First-principles data

scandium aluminum nitride (ScAlN2), (001) film, ~8 Å thick ({100} of the parent cubic lattice), outermost Sc replaced by Y; DFT (PBEsol); electron affinity: 1.09 eV
monoclinic magnesium mercury sulfide (MgHgS2) [Cm], (010) slab, t_film = 5.7 Å; HISS; electron affinity: 3.09 eV
orthorhombic N2 O1 Ta1 Y1 [Pmc21], (010) slab, t_film = 12.2 Å; r2SCAN+D3(BJ); electron affinity: 2.72 eV
tetragonal Cd5 O1 S4 [I-4m2], (100) slab, t_film = 4.1 Å; HSE06 hybrid DFT (remark: doubtful: the cells may differ in a second way, such as a distortion that only some of them made, so their differences needn't come from the stated change); electron affinity: 3.74 eV